First-principles data

compound; space group; case; method; calculated band gap [eV]; observed
NbRh2Al intermetallic; P4/mmm, No. 123; (1 1 0) surface, 6.1 Å film; HSE06; 0.00; -
PtCu3 intermetallic; P63/mmc, No. 194; -; HSE06; 0.00; PtCu3 (disordered fcc (A1), Fm-3m): band gap 0 eV (metallic, no gap)
Sr2ZnSbP; Ima2, No. 46; -; PBEsol; 0.28; -
RuCoCu intermetallic; P-3m1, No. 164; (10-10) surface, 8.9 Å film; PBEsol; 0.00; -
Fe4CoSi (iron cobalt silicide); P4/mmm, No. 123; (1 0 1) surface, 10.6 Å film; HSE06; 0.00; -
Fe4Pd3Pt2 intermetallic; Imm2, No. 44; -; HSE06; 0.00; -
MoSeTe; P63mc; -; evGW0@r2SCAN; 0.93; -
Au2In6Sn intermetallic; P-3m1, No. 164; (10-10) surface, 4.0 Å film; HSE06; 0.00; -
PtPd5 intermetallic; P-6m2, No. 187; (11-20) surface, 8.2 Å film; r2SCAN+SOC; 0.00; -
HfFeRhAl intermetallic; F-43m, No. 216; (1 1 0) surface, 8.6 Å film; HSE06; 0.00; -
Pt3Au intermetallic; Pmmm, No. 47; (1 1 0) surface, 11.4 Å film; PBEsol; 0.00; -
KIrF6; R-3m; -; HSE06; 1.88; -
Mn2Rh3Sb (manganese rhodium antimonide); P-3m1, No. 164; (11-20) surface, 8.7 Å film; r2SCAN; 0.00; -
Ti2Co2Al intermetallic; P4/mbm, No. 127; (1 0 0) surface, 13.5 Å film; vdW-DF3-opt2; 0.00; -
Al2S2Se; C2/m; sheet, 1 layer; r2SCAN+D4; 2.95; -
HfCuSiAs(1 0 0) surface; P4/nmm, No. 129; 7.2 Å film; r2SCAN; 0.00; -